Simulation summary

According to MN12-SX, Zr3S5Te (P3m1, No. 156) has a density of states within about 0.2 eV of the Fermi level of 0.105 states/eV per atom.